Calculated properties

At the HISS level, tetragonal NaMgAs (P4/nmm) shows a computed HISS band gap of 2.16 eV and a computed excess of the smallest direct bandgap over the fundamental bandgap at the HISS level of 0.00 eV.
At the HISS level, monoclinic Li$_2$BeSiS$_4$ (Pc) shows a computed HISS band gap of 5.21 eV and a computed excess of the smallest direct bandgap over the fundamental bandgap at the HISS level of 0.10 eV.